Computed values

tetragonal In3PdLa4 in P4/mmm by r2SCAN => calculated band gap E_g 0.0 eV
monoclinic WCoCa2O6 in C2/m by HSE06 => calculated band gap E_g 3.2 eV
tetragonal Ni2LaGeAs in P4/nmm by HSE06 => calculated band gap E_g 0.0 eV
LaCeMn2Sb2O2 in P4mm by HSE06 => calculated band gap E_g 1.1 eV
monoclinic Sn5InCo3 in C2/m by r2SCAN => calculated band gap E_g 0.0 eV
cubic MgPbRb2Cl6 in Fm-3m by r2SCAN+rVV10 => calculated band gap E_g 4.3 eV
Rb3KLi2Bi2 in P3m1 by HSE06 => calculated band gap E_g 0.6 eV
tetragonal In2CdSrCl6 in P4mm by HSE06 => calculated band gap E_g 4.1 eV
monoclinic CrGdOSe2 in C2/m by r2SCAN => calculated band gap E_g 0.0 eV
rhombohedral Ir3La8Te4S in R-3m by r2SCAN+rVV10 => calculated band gap E_g 0.0 eV
KSnCl3 in R3c by HSE06 => calculated band gap E_g 4.2 eV
Ba4La3F17 in P1 by HSE06 => calculated band gap E_g 8.3 eV
half-Heusler SnAlLi by HSE06 => calculated band gap E_g 0.5 eV
rhombohedral AcAg2NaCl6 in R3 by HSE06 => calculated band gap E_g 4.0 eV
triclinic KTe2F9 in P-1 by r2SCAN+rVV10 => calculated band gap E_g 5.2 eV
InAlTe2 in I4/mcm by HSE06 => calculated band gap E_g 0.2 eV